LDA gives a neutral As-on-Al antisite (site 3 of 3) in InGa3Al3As7 [R3m] (42-atom cell) a net spin magnetic moment per cell of 0.087 Bohr magnetons and a maximum local spin moment of 0.017 Bohr magnetons.